DFT results

Q: What does r2SCAN give for wurtzite Ga0.75Sc0.25N alloyed with Gd at 12.5% of the cation sites (single-domain, fully relaxed Ga30Sc12Gd6N48 supercell, one special quasi-random structure) (remark: not checked against measurements)?
A: The e33 piezoelectric coefficient is 2.00 C/m2, the e31 piezoelectric coefficient is -0.58 C/m2, the e15 piezoelectric coefficient is -0.24 C/m2 and the substrate-clamped piezoelectric coefficient (e31,f) is -1.72 C/m2.

Task: estimate the r2SCAN with half a core hole result for a random O atom in a-In–Ga–Zn–O with cation ratio In:Ga:Zn = 1:1:2 (pristine) (remark: such values missed their lab check; a learned potential made the glass).
Answer: arithmetic mean of the oxygen K-edge onsets of 32 sites (defined at 0.25 Mb, 1 eV spectral broadening, energy axis calibrated with the measured ZnO peak) 532.03 eV, lowest site-resolved O K-edge NEXAFS onset (32 sites, threshold of 0.25 Mb, spectra broadened by 1 eV and calibrated to the experimental peak of ZnO) 531.17 eV, maximum O K-edge absorption onset over 32 sites (cross-section threshold 0.25 Mb, 1 eV broadening, calibrated to the measured ZnO peak) 532.82 eV, site-to-site variation in the oxygen K-edge onset (1σ, 32 sites) 0.43 eV, photon energy at which the O K-edge cross-section first reaches 0.25 Mb, averaged over the 3 sites bonded to 2 Ga and 1 Zn (1 eV broadening, calibrated to the measured ZnO peak) 532.67 eV and photon energy at which the O K-edge cross-section first reaches 0.25 Mb, averaged over the 4 sites bonded to 1 Ga and 2 Zn (1 eV broadening, calibrated to the measured ZnO peak) 532.32 eV

Task: estimate the RPBE//r2SCAN+rVV10 result for the reaction Ge2H6(g) → GeH3* + GeH3* (dissociative adsorption) at the two atoms of one dimer (bare Si and bare Si) on otherwise H-covered Si(001)-2×1, with one C atom just under the site (2.36 nm² cell) (remark: not checked against measurements).
Answer: adsorption energy prior to reaction, negative for binding 0.05 eV and reaction energy with the separated reactants as the zero of energy, to the product -1.75 eV

Task: estimate the HSE06-D3(BJ)//r2SCAN+rVV10 result for the reaction MoO2Cl2 → MoO2Cl* + Cl* at a full inhibitor layer of aniline (bound by aniline → aniline*; 0.9 per nm²) on Al2O3 (amorphous, 7.2 surface F per nm²) (1.11 nm² surface unit cell) (remark: not checked against measurements; in the adsorbed product the ligand only bridges to the surface; one patch of a glass that a learned potential made; the slab has a lower form).
Answer: ΔE_rxn (separated reactants → adsorbed products) -0.69 eV

Task: estimate the HSE06 on r2SCAN geometries result for a Ga atom (bonded to 4 O; 3.11 Å from the defect) at interstitial H (charge -1; as H on metal; nearest metals In at 1.8 Å, In at 1.9 Å, Ga at 3.1 Å, Ga at 3.2 Å and Zn at 3.4 Å) in amorphous InGaZnO4 (remark: such values missed their lab check; a learned potential made the glass; usually not the lowest form at this charge; includes a lasting rearrangement of the glass).
Answer: gallium-71 quadrupolar coupling C_Q -14.0 MHz

Task: estimate the PBE0-D3(BJ)/SMD//B3LYP-D4 result for Si–O bond scission by the HF2⁻ ion in water for the SiH3–OSiH3 cluster model of hydrogen silsesquioxane (HSQ) (extra explicit waters: 3, etchant: 1 M, mechanism: associative) (remark: this method missed its lab check).
Answer: ΔG‡(25 °C, largest rise from reactants or any earlier minimum) 64.8 kJ/mol and per-bond log10 TST rate (rate in s⁻¹) for 1 M etchant at T = 25 °C 1.4

Task: estimate the r2SCAN+rVV10//rev-vdW-DF2 result for CH3C(O)CHCCH2_ads on molybdenum (321) (remark: the same calculation in rev-vdW-DF2 missed its lab check on binding energies).
Answer: harmonic ΔG_ads at 200 °C, 10 Pa -3.59 eV, harmonic ΔG_ads at 300 °C, 10 Pa -3.26 eV and harmonic ΔG_ads at 400 °C, 10 Pa -2.94 eV

Task: estimate the transition-state theory on optB88-vdW//r2SCAN+rVV10 result for the reaction Ru(tmm)(CO)3 → Ru(tmm)(CO)2* + CO (Ru(tmm)(CO)3 = tricarbonyl(trimethylenemethane)ruthenium) at a full inhibitor layer of methanesulfonic acid (bound by MeSO3H + NH2* → CH3SO3* + NH3; 3.4 per nm²) on amorphous Si3N4 with 4.3 NH2 and 4.3 NH per nm² (1.16 nm² cell, gas at 10 Pa) (remark: not checked against measurements; from a constrained structure, not a true saddle; its edge-sharing tetrahedra may be unusually reactive; one patch of a glass that a learned potential made; the final products' energy is unknown; the slab has a lower form; with estimated vibrations).
Answer: lg(r_net / s⁻¹) per site, competing pathways excluded, T = 150 °C -38.7, lg(r_net / s⁻¹) per site, competing pathways excluded, T = 250 °C -31.4 and lg(r_net / s⁻¹) per site, competing pathways excluded, T = 350 °C -26.3

Task: estimate the r2SCAN+rVV10 result for the reaction Si-N + NH3 → Si-NH2 + H-N of one molecule with one Si-N bond in amorphous silicon nitride with 20 at.% incorporated H (SiN:H, simulated as Si44N62H26) (representative scissile bond of 1.71 Å, attacked Si center 4-fold coordinated by N, departing N 3-fold by Si, angled 111° and 131° from that bond) (remark: the glass is a bond-switching model; other bonds change too; the attacked bond doesn't fully break).
Answer: zero-point vibrational energy correction to the reaction energy (isolated molecule and bare glass as reactants) 0.17 eV

Q: What does r2SCAN+rVV10 give for RuO4 adsorbed on the clean RuO2(110) surface (adsorbed as the whole molecule, 0.85 per square nanometre) (remark: the slab's magnetism is unchecked; the slab's magnetism is probably much exaggerated)?
A: The deformation energy of the surface is 0.33 eV, the energy cost of distorting the adsorbate from its free geometry to its adsorbed geometry is 0.63 eV, the adsorbate-surface interaction energy E_int at the adsorbed geometry is -3.73 eV, the adsorption energy contribution from nonlocal vdW correlation is -0.44 eV, the adsorption ΔZPE is 0.00 eV and the highest harmonic wavenumber of the adsorbate is 945 cm⁻¹.

Task: estimate the B3LYP-D4/C-PCM result for the first transition state in the aqueous cleavage of the Si-N bond of Si(OH)3-NHSiH3 (a cluster model of silicon nitride) by OH⁻ with N(CH3)4⁺ (3 further explicit waters, etchant at 1 mol/L, its parts already together, associative path; at this point: Si-O forms).
Answer: length of the Si–N bond to the leaving group 1.714 angstrom, unsigned wavenumber of the imaginary mode 165 cm⁻¹, bond-forming Si–O distance 2.443 angstrom and angle of the bond being formed to the leaving-group bond 81 °

Q: What does r2SCAN give for an O atom (bonded to 2 In and 2 Zn; 3.18 Å from the defect) at an O vacancy (charge +2; the missing O was bonded to 2 In, 1 Ga and 1 Zn; nearest metals Zn at 1.8 Å, Ga at 2.5 Å, In at 2.6 Å, In at 2.7 Å and Zn at 3.5 Å) in amorphous In-Ga-Zn oxide (In:Ga:Zn = 4:2:3) (remark: such values missed their lab check; a learned potential made the glass; the structure isn't a minimum in HSE06)?
A: The ¹⁷O NMR quadrupolar coupling parameter C_Q is -4.14 MHz and the quadrupole asymmetry parameter η is 0.83.

Task: estimate the r2SCAN-D4//ωB97X-D3(BJ) result for the gas-phase DEA reaction NbF2Cl2 + e⁻ → NbFCl2 + F⁻ (remark: not checked against measurements).
Answer: thermochemical threshold Eth(0 K) 2.40 eV

Task: estimate the transition-state theory on ωB97M-V//PBE0-D3(BJ) result for the gas-phase reaction Se(OEt)2 → SeH(OEt) + MeCHO (remark: not checked against measurements).
Answer: log10 k∞ (s⁻¹) at 200 °C -9.0, log10 k∞ (s⁻¹) at 300 °C -5.1 and log10 k∞ (s⁻¹) at 400 °C -2.4

Q: What does r2SCAN give for a Zn atom (bonded to 4 O; 3.87 Å from the defect) at interstitial H (charge -1; as H on metal; nearest metals Ga at 1.7 Å, Zn at 2.0 Å, Zn at 2.4 Å, Zn at 2.8 Å and Zn at 3.2 Å) in a-In–Ga–Zn–O with cation ratio In:Ga:Zn = 2:1:3 (remark: such values missed their lab check; a learned potential made the glass; usually not the lowest form at this charge)?
A: The ⁶⁷Zn C_Q is -15.8 MHz and the quadrupole asymmetry parameter η is 0.72.

Q: What does B3LYP-D4/C-PCM with no outer waters give for [Ni(H2NSO3)(H2O)5]⁺(aq) (octahedral, triplet, ligand bound by 1 amide N; ligand, in any protonation state: sulfamate) (remark: a structure keeps a stray imaginary mode)?
A: The length of the O–H bond to the most positive H atom is 0.971 angstrom, the zero-point energy is 439.3 kJ/mol and the co-ordination number of the nickel centre is 6.

Task: estimate the r2SCAN on PBEsol geometries result for a-Ta48Al12C40 (amorphized by a melt-quench cycle) (remark: some light atoms bonded to each other; one sample is partly crystalline; a learned potential made the glass).
Answer: approximate fraction of the projected DOS at the Fermi energy on Ta atoms 87 %, approximate fraction of the projected DOS at the Fermi energy on Al atoms 2 % and approximate fraction of the projected DOS at the Fermi energy on C atoms 11 %

Q: What does r2SCAN with a full core hole give for the mean spectrum of 32 random O atoms in a-In–Ga–Zn–O with cation ratio In:Ga:Zn = 1:2:1 (free of defects, 1 eV spectral broadening, measured ZnO peak used as the energy calibration standard) (remark: such values missed their lab check; a learned potential made the glass)?
A: The onset energy of the oxygen K-edge NEXAFS spectrum at the 0.25 Mb level is 532.15 eV, the center of mass of the O K-edge XAS spectrum between 528 and 548 eV is 538.60 eV and the energy of the sole O K-edge XANES peak is 534.3 eV.

Q: What does r2SCAN give for a Ga atom (bonded to 6 O; 3.72 Å from the defect) at an O vacancy holding one H (charge -1; as H on metal; the missing O was bonded to 1 In and 2 Ga; nearest metals In at 1.5 Å, Ga at 1.7 Å, Ga at 2.7 Å, Ga at 3.5 Å and In at 3.7 Å) in amorphous oxide of In and Ga in the atomic ratio 1:1 (remark: such values missed their lab check; a learned potential made the glass; metals trap two of the electrons, and in HSE06 such forms are almost never as stable as charge +1)?
A: The gallium-71 quadrupolar coupling C_Q is -17.4 MHz and the quadrupole asymmetry parameter η is 0.58.

Q: What does PBEsol on HSE06 geometries give for a sulfur dopant on an oxygen site (S(O)) in monoclinic HfO2 (space group P2_1/c) (charge +3, spin 1/2, on the O site with 3 Hf at a mean 2.08 Å, about C1 symmetry, nucleus: Hf with 7 O at 2.02 to 2.24 Å and 1 S at 3.23 Å, 3.23 Å from the atom with the most spin) (remark: this charge is never the stable one; the isotropic part lacks core polarization)?
A: The A_iso(¹⁷⁷Hf) is 9.40 MHz and the b(¹⁷⁷Hf) in A∥ = a + 2b is 1.15 MHz.

Task: estimate the r2SCAN+rVV10 result for the etch step (*O)3Si(OH) + HF(g) + NH3(g) → (*O)2SiF(OH) + *OH + NH3(g) (HF breaking the Si-O back bond, with NH3 as the proton's relay) on a-SiO2 with 4.1 OH/nm² (at one SiO₄ unit with initial-state Si–O distances of 1.60, 1.63, 1.64 and 1.64 Å, lateral cell area 1.45 nm²) (remark: not checked against measurements; a better way to the gas may need less; one patch of a glass that a learned potential made; one site of one small amorphous model; the surface is metastable, as it has a lower form).
Answer: product desorption energy 0.72 eV

Q: What does PBEsol give for SrTiO3 perovskite ((111) film clamped to the lattice of SrMoO3, space group Cc, pseudocubic axes a ≤ b ≤ c, single domain at 0 K and fixed strain) (remark: the same calculation in r2SCAN+rVV10 missed its lab check; functionals disagree over twofold along one direction; functionals give different space groups; the cell is polar, so this may be a frozen ferroelectric's response; omits the quantum motion that keeps real SrTiO3 non-polar)?
A: The minimum principal static relative permittivity is 90.6, the second-largest principal static dielectric constant is 125 and the static relative permittivity εr (maximum principal value) is 309.

Q: What does r2SCAN+rVV10 give for initially clean bixbyite Y2O3(111) with 6.2 O atoms per nm² each replaced by 2 Cl (surface unit cell of 1.94 nm²) (remark: a rebuilt layer, which a real surface needn't reach)?
A: The Q_Bader (mean) of added Cl bound to 3 Y is -0.75 e and the mean bonded Cl-Y interatomic distance, added Cl attached to 3 Y is 2.776 angstrom.

Q: What does HSE06 on r2SCAN geometries give for substitutional Au on the Si site at the interstitial-type Frank partial dislocation in Si (space group Fd-3m) (Burgers vector 1/3⟨111⟩, line along ⟨110⟩, fault plane (111), core structure: 5/7 ring, with every atom fourfold, one defect per 15.4 Å of line) (remark: not checked against measurements)?
A: The thermodynamically stable defect charge state at the core, midgap Fermi level is -1 e, the most stable charge state in the bulk with the Fermi level at mid-gap is 0.00 e, the (+1/0) transition level above the bulk valence band maximum for the defect in bulk material is 0.26 eV and the (0/-1) transition level above the bulk valence band maximum for the defect in bulk material is 0.67 eV.